First-principles data

* Sc₂CdSe₄ in I4₁/amd, tetragonal, Ti at the Sc position (Ti_Sc), on 1 of 8 sublattice sites: r²SCAN substitution energy 1.76 eV
* (1 1 0)-oriented Ta₂MnRu surface in P4/mmm, tetragonal, film thickness 8.7 Å: MACE-MPA-0 (machine-learned potential) surface energy per unit area 2.17 J m⁻²
* InSe, (001) film, about 9 Å thick, with Al for the outermost In: GGA-PBEsol work function Φ 4.46 eV
* BaCaLa in P4/nmm, tetragonal: MS1 average DOS within approximately ±0.4 eV of the Fermi level 1.427 states/eV per atom
* Mg₃Hf₃Zr in P6₃/m, hexagonal, neutral Zr-on-Mg antisite (Zr_Mg), 28-atom cell, μ_i = μ_i(pure element): HSE06 (remark: doubtful: it includes the strain energy of another functional's geometry) ΔE_f -0.07 eV
* potassium metathioborate (KBS₂) in R3̄c, rhombohedral, (101̄1) surface, film thickness 10.7 Å: BEEF-vdW ionization potential 5.40 eV
* ordered Cd₀.₇₅Hg₀.₂₅Te in Pmm2, orthorhombic, neutral vacancy on the Te sublattice (V_Te) (next to 2 Cd and 2 Hg), 32-atom cell, μ_i = μ_i(pure element): PBEsol+D3 ΔE_f 2.18 eV
* Au₄Cu in I4/mmm, tetragonal: r²SCAN average DOS within approximately ±0.2 eV of the Fermi level 0.263 states/eV per atom